DFT results

At the transition-state theory with Eckart tunneling on ωB97M-V//ωB97X-D3(BJ) level, the gas-phase oxidative addition CuCp + NH3 → CuH(NH2)Cp (remark: this method missed its lab check on rates; needs a change of spin, so may be far slower; may be far slower at low pressure; the pair may be trapped as a complex; a path in another spin may be far faster) shows a log10 k (k in cm³ molecule⁻¹ s⁻¹, 100 °C, triplet path, high-pressure limit) of -44.8, a log10 k (k in cm³ molecule⁻¹ s⁻¹, 200 °C, triplet path, high-pressure limit) of -37.8, a log10 k (k in cm³ molecule⁻¹ s⁻¹, 300 °C, triplet path, high-pressure limit) of -33.2 and a log10 k (k in cm³ molecule⁻¹ s⁻¹, 400 °C, triplet path, high-pressure limit) of -29.9.